- hexagonal Pa<sub>2</sub>PtAl<sub>3</sub> in P6<sub>3</sub>/mmc, (20-21) slab: DFT-r2SCAN γ<sub>surf</sub> 1.60 J/m2
- tetragonal HfTa<sub>2</sub>N in P4/nmm, (001) slab: PET-MAD, on structures that it relaxed and DFT didn't (remark: on (001), next to Hf and N) E<sub>a</sub>(H<sub>2</sub>(g) dissociative adsorption, MLIP//MLIP) 0.65 eV, E<sub>TS</sub> for H<sub>2</sub> dissociation (relaxed and evaluated with an ML potential) 0.65 eV, co-adsorption energy of neighbouring H<sub>2</sub> fragments from a machine-learning interatomic potential at its own optimised geometries 0.49 eV